Calculated properties

When Hf2Si4VW [Pmmm, no. 47] is calculated with PBE, the electronic DOS in a window of about ±0.2 eV centered on the Fermi energy is 0.713 states/eV per atom.
When C3GePb4 [Amm2, no. 38] is calculated with MS2, the electronic DOS in a window of about ±0.2 eV centered on the Fermi energy is 0.178 states/eV per atom.
When N2WZr [P4/mmm, no. 123] is calculated with PBE, the electronic DOS in a window of about ±0.2 eV centered on the Fermi energy is 0.533 states/eV per atom and the mean magnitude of the group velocity on the Fermi surface is 5.946 10⁵ m/s.
We ran r²SCAN+rVV10 on GeNiRuSi [P21/m, no. 11] (+4.5% biaxial strain in the (010) plane) and found that its electronic DOS in a window of about ±0.2 eV centered on the Fermi energy is 0.412 states/eV per atom.
When Ge4PdPt3 [Pm, no. 6] is calculated with LAK, the electronic DOS in a window of about ±0.2 eV centered on the Fermi energy is 0.237 states/eV per atom.
We ran PBEsol on GeSi7 [R3] and found that its electronic DOS in a window of about ±0.2 eV centered on the Fermi energy is 0.128 states/eV per atom.
When As2BIn [R3m, no. 160] is calculated with rSCAN, the electronic DOS in a window of about ±0.2 eV centered on the Fermi energy is 0.052 states/eV per atom.
We ran rev-vdW-DF2 on MoS4Sn [P2/m, no. 10] (on the lattice of SnMoSe4) (remark: doubtful) and found that its electronic DOS in a window of about ±0.2 eV centered on the Fermi energy is 0.372 states/eV per atom.
We ran PBE on fluorite-type PtAl2 [Fm-3m] and found that its electronic DOS in a window of about ±0.2 eV centered on the Fermi energy is 0.398 states/eV per atom, its mean magnitude of the group velocity on the Fermi surface is 9.858 10⁵ m/s, its directionally averaged bare plasma frequency is 7.875 eV and its ⟨ρλ⟩ (orientational average) is 8.361 10⁻¹⁶ Ω m².
We ran LAK on CuZr [Pm-3m, no. 221] and found that its electronic DOS in a window of about ±0.2 eV centered on the Fermi energy is 1.503 states/eV per atom and its mean magnitude of the group velocity on the Fermi surface is 2.612 10⁵ m/s.
We ran PBEsol on N5Sc4V [R-3m, no. 166] (+6.75% shear strain between [11-20] and [0001]) and found that its electronic DOS in a window of about ±0.2 eV centered on the Fermi energy is 0.193 states/eV per atom, its strain energy per atom is 26.82 meV per atom and its shear stress component is 12.13 GPa.
When corundum V2O3 [R-3c] is calculated with PBEsol (remark: doubtful), the electronic DOS in a window of about ±0.2 eV centered on the Fermi energy is 0.304 states/eV per atom and the spin polarization near the Fermi level is 19.51 %.
When Al5Ta3 [Pmmm, no. 47] (+2% biaxial strain in the (001) plane) is calculated with PW91, the electronic DOS in a window of about ±0.2 eV centered on the Fermi energy is 0.558 states/eV per atom, the strain energy per atom is 8.125 meV per atom and the mean biaxial stress (tension positive) is 3.537 GPa.
When Al3Cu2Ni [Fmm2, no. 42] is calculated with LAK, the electronic DOS in a window of about ±0.2 eV centered on the Fermi energy is 0.410 states/eV per atom.
We ran PBE on AlCNb2 MAX phase [P63/mmc, no. 194] (+1.5% biaxial strain in the (0001) plane, other dimensions held) and found that its electronic DOS in a window of about ±0.2 eV centered on the Fermi energy is 0.422 states/eV per atom, its strain energy per atom is 7.888 meV per atom and its mean biaxial stress (tension positive) is 5.576 GPa.
When AgAlTe2 [P-3m1, no. 164] (+3% biaxial strain in the (0001) plane) is calculated with rSCAN (remark: doubtful), the electronic DOS in a window of about ±0.2 eV centered on the Fermi energy is 0.100 states/eV per atom.